First-principles data

According to r2SCAN, polar orthorhombic (space group No. 29) HfO<sub>2</sub> with Sr on 3.12% of cation sites, compensating V_O on 1.56% and uncompensated V_O on 3.12% of O sites (σ = 0, Hf<sub>31</sub>SrO<sub>61</sub> SQS (one configuration), monodomain, direction 1 = longest axis, direction 3 = +P defined from the fluorite structure) (remark: not checked against measurements) has an elastic stiffness C<sub>11</sub> of 352 GPa, an elastic stiffness C<sub>22</sub> of 376 GPa, an elastic stiffness C<sub>33</sub> of 373 GPa, an elastic stiffness C<sub>23</sub> of 124 GPa, an elastic stiffness C<sub>13</sub> of 106 GPa and an elastic stiffness C<sub>12</sub> of 137 GPa.